{"formula": "amorphous SiO2 with 4.1 OH per nm²", "case": "reaction O-H* + TiCl4 → O-TiCl3* + HCl at a full inhibitor layer of bis(dimethylamino)dimethylsilane (bound by SiMe2(NMe2)2 + H* → SiC4H12N* + C2H7N; 2.1 per nm²), 1.45 nm² cell, gas at 10 Pa", "xc": "transition-state theory on optB88-vdW//r2SCAN+rVV10", "remark": "not checked against measurements; one patch of a glass that a learned potential made; the slab has a lower form; with estimated vibrations", "log10 of the net turnover frequency in s⁻¹ at 150 °C, neglecting competing reactions": 0.9, "log10 of the net turnover frequency in s⁻¹ at 250 °C, neglecting competing reactions": 0.7, "log10 of the net turnover frequency in s⁻¹ at 350 °C, neglecting competing reactions": 0.5}
{"formula": "amorphous HfO2 with 6.7 OH per nm²", "case": "reaction O-H* + HfCp(NMe2)3 → O-Hf(C5H5)(NMe2)2* + HNMe2 (HfCp(NMe2)3 = (cyclopentadienyl)tris(dimethylamido)hafnium) at a full inhibitor layer of trimethoxy(propyl)silane (bound by Si(nPr)(OMe)3 + H* → SiC5H13O2* + CH4O; 2.5 per nm²), 1.19 nm² cell, gas at 10 Pa", "xc": "transition-state theory on r2SCAN+rVV10", "remark": "not checked against measurements; from a constrained structure, not a true saddle; one patch of a glass that a learned potential made; the final products' energy is unknown; with estimated vibrations", "log10 of the net turnover frequency in s⁻¹ at 150 °C, neglecting competing reactions": -47.6, "log10 of the net turnover frequency in s⁻¹ at 250 °C, neglecting competing reactions": -39.9, "log10 of the net turnover frequency in s⁻¹ at 350 °C, neglecting competing reactions": -34.6}
{"formula": "amorphous Al2O3 surface with an OH density of 7.2 nm⁻²", "case": "reaction O-H* + Hf(NMe2)4 → O-Hf(NMe2)3* + HNMe2 (Hf(NMe2)4 = tetrakis(dimethylamido)hafnium) at a full inhibitor layer of butylphosphonic acid (bound by BuPO3H2 + OH* → PC4H10O3* + H2O; 5.4 per nm²), surface cell area 1.11 nm², p = 10 Pa", "xc": "transition-state theory on r2SCAN+rVV10", "remark": "not checked against measurements; from a constrained structure, not a true saddle; one patch of a glass that a learned potential made; the final products' energy is unknown; the reference layer relaxed to a lower form; the slab has a lower form; with estimated vibrations", "log10 of the net turnover frequency in s⁻¹ at 150 °C, neglecting competing reactions": -166.2, "log10 of the net turnover frequency in s⁻¹ at 250 °C, neglecting competing reactions": -135.5, "log10 of the net turnover frequency in s⁻¹ at 350 °C, neglecting competing reactions": -114.6}
{"formula": "bare tungsten(110)", "case": "reaction Hf(NMe2)4 → C8H23HfN4* + H* (by C-H scission; Hf(NMe2)4 = tetrakis(dimethylamido)hafnium) at a full inhibitor layer of thiophene (bound by thiophene → C4H4S*; 2.7 per nm²), less one molecule per cell,, surface cell area 1.48 nm², p = 10 Pa", "xc": "transition-state theory on rev-vdW-DF2//r2SCAN+rVV10", "remark": "not checked against measurements; assumes that the H is carried off; with estimated vibrations", "log10 of the net turnover frequency in s⁻¹ at 150 °C, neglecting competing reactions": -2.0, "log10 of the net turnover frequency in s⁻¹ at 250 °C, neglecting competing reactions": -2.9, "log10 of the net turnover frequency in s⁻¹ at 350 °C, neglecting competing reactions": -3.5}
{"formula": "a-Si3N4 slab terminated by NH2 (4.3 nm⁻²) and NH (4.3 nm⁻²)", "case": "reaction [C4H10N]H* + RuO4 → [C4H10N]ORuO2(OH)* at a full inhibitor layer of butylamine (bound by BuNH2 → C4H11N*; 1.7 per nm²), surface cell area 1.16 nm², p = 10 Pa", "xc": "transition-state theory on HSE06-D3(BJ)//r2SCAN+rVV10", "remark": "not checked against measurements; its edge-sharing tetrahedra may be unusually reactive; its electronic state is in doubt; one patch of a glass that a learned potential made; the adsorbed precursor is ionized, so this holds only at about one per cell; the slab has a lower form; with estimated vibrations", "log10 of the net turnover frequency in s⁻¹ at 150 °C, neglecting competing reactions": 0.7, "log10 of the net turnover frequency in s⁻¹ at 250 °C, neglecting competing reactions": 1.0, "log10 of the net turnover frequency in s⁻¹ at 350 °C, neglecting competing reactions": 0.9}
{"formula": "bare ruthenium(0001)", "case": "reaction Ru(tmm)(CO)3 → C7H5O3Ru* + H* (by C-H scission; Ru(tmm)(CO)3 = tricarbonyl(trimethylenemethane)ruthenium) at a full inhibitor layer of butanal (bound by butanal → C4H7O* + ½ H2; 3.8 per nm²), surface cell area 1.57 nm², p = 10 Pa", "xc": "transition-state theory on r2SCAN+rVV10", "remark": "not checked against measurements; assumes that the H is carried off; the inhibitors move aside, over an unknown barrier; with estimated vibrations", "log10 of the net turnover frequency in s⁻¹ at 150 °C, neglecting competing reactions": -6.7, "log10 of the net turnover frequency in s⁻¹ at 250 °C, neglecting competing reactions": -5.7, "log10 of the net turnover frequency in s⁻¹ at 350 °C, neglecting competing reactions": -4.9}